DFT results

| compound | space group | case | theory | volume [Å³ per atom] |
|---|---|---|---|---|
| Zr3Ta3Ga4 | Amm2 | -1.6% biaxial strain in the (001) plane | PBE | 17.9 |
| Ga3AlB2N6 | Cm | at 2.5 GPa | LDA | 11.2 |
| Ba2CoGaF9 | P21 | - | PBE+U | 15.2 |
| SnPbGe2 | P-4m2 | - | vdW-DF-cx | 31.2 |